Simulation summary

O vacancy near the interface of orthorhombic HfO₂(100) on amorphous SiO₂, o-HfO₂, d = 3.0 Å from interface 2, 4 Hf neighbours; HISS (remark: one site in one model; a metastable level in HSE06; the defect moves or rebonds away from this site; a nearby site is lower; a lower state of another sort isn't counted; the same calculation in HSE06 missed its lab check); ε(+2/+1) above the valence band of orthorhombic-phase HfO₂: 5.31 eV
an O vacancy near the interface of orthorhombic HfO2(100) on amorphous Al2O3, 5.1 Å into the amorphous Al2O3 from interface 2, at a site bonded to 3 Al; r2SCAN (remark: one site in one model; a metastable level in HSE06; a lower structure may be missing; the same calculation in HSE06 missed its lab check); ε(+2/+1) above the valence band of orthorhombic-phase HfO₂: 2.45 eV